DFT results

Task: estimate the DFT-r2SCAN result for Ti2Pt3Ga (space group P2/m).
Answer: formation energy per atom -0.88 eV atom⁻¹

Q: What does DFT-r2SCAN give for AlGa4Ni3La2 (space group P-4m2, No. 115)?
A: The formation energy per atom is -0.59 eV atom⁻¹.

Task: estimate the DFT-r2SCAN result for GaRh2Y (space group Fm-3m, No. 225).
Answer: formation energy per atom -0.83 eV atom⁻¹

Q: What does r²SCAN+U give for PuEuBa2O6 (space group P21/c, No. 14)?
A: The formation energy per atom is -3.22 eV atom⁻¹.

Task: estimate the DFT-r2SCAN result for Ga3K (space group I-4m2, No. 119).
Answer: formation energy per atom -0.23 eV atom⁻¹

Task: estimate the r²SCAN+rVV10 result for IrPdSe6 (space group P-1, No. 2).
Answer: formation energy per atom -0.25 eV atom⁻¹

Task: estimate the DFT-r2SCAN result for SnRh2MgO6 (space group R3, No. 146).
Answer: formation energy per atom -1.59 eV atom⁻¹

Task: estimate the DFT-r2SCAN result for NaBaNdGe3O9 (space group P212121).
Answer: formation energy per atom -2.44 eV atom⁻¹

Task: estimate the r²SCAN+U+rVV10 result for CoCsAsCl6 (space group C2, No. 5).
Answer: formation energy per atom -1.19 eV atom⁻¹

Task: estimate the DFT-r2SCAN result for Al2CdSeS3 (space group P1, No. 1).
Answer: formation energy per atom -1.11 eV atom⁻¹

Task: estimate the r²SCAN+rVV10 result for KRbGeBr4 (space group I4mm, No. 107).
Answer: formation energy per atom -1.37 eV atom⁻¹

Task: estimate the DFT-r2SCAN result for PtFe3As4 (space group Pm, No. 6).
Answer: formation energy per atom -0.11 eV atom⁻¹

Q: What does DFT-r2SCAN give for ZnAgPuAs2 (space group P3m1, No. 156)?
A: The formation energy per atom is -0.65 eV atom⁻¹.

Task: estimate the DFT-r2SCAN result for BaCu4Al2 (space group I4/mcm).
Answer: formation energy per atom -0.17 eV atom⁻¹

Task: estimate the r²SCAN+rVV10 result for AgK4At3 (space group Cmmm, No. 65).
Answer: formation energy per atom -1.03 eV atom⁻¹

Task: estimate the r²SCAN+U result for Np3TlCs4O12 (space group I4/mmm, No. 139).
Answer: formation energy per atom -2.49 eV atom⁻¹

Task: estimate the DFT-r2SCAN result for La2Ru2Cu (space group C2/c).
Answer: formation energy per atom -0.13 eV atom⁻¹

Q: What does DFT-r2SCAN give for Pt4Mn3Sc (space group Pmma, No. 51)?
A: The formation energy per atom is -0.86 eV atom⁻¹.

Task: estimate the DFT-r2SCAN result for NiRh3Pt4 (space group I4/mmm).
Answer: formation energy per atom -0.04 eV atom⁻¹

Task: estimate the DFT-r2SCAN result for Sc2CuSn6 (space group Cmmm).
Answer: formation energy per atom -0.28 eV atom⁻¹

Q: What does DFT-r2SCAN give for RuK3O4F (space group I4/mcm, No. 140)?
A: The formation energy per atom is -1.79 eV atom⁻¹.

Q: What does DFT-r2SCAN give for Cu3PdLa4 (space group Pmm2, No. 25)?
A: The formation energy per atom is -0.32 eV atom⁻¹.

Q: What does DFT-r2SCAN give for TiCo6Al5 (space group Cmmm)?
A: The formation energy per atom is -0.54 eV atom⁻¹.

Task: estimate the DFT-r2SCAN result for Pd7LaO12 (space group Im-3, No. 204).
Answer: formation energy per atom -0.93 eV atom⁻¹